Computed values

r²SCAN+U gives V2CdO4 [I4_1/a, No. 88] (temperature: 300) a Γ_4ph/Γ_total of heat-carrying phonons (r²SCAN+U, T = 300 K) of 4 % and a thermal-conductivity-weighted median phonon mean free path Λ_50 at 300 K (Boltzmann transport, r2SCAN with Hubbard U) of 61.6 nm.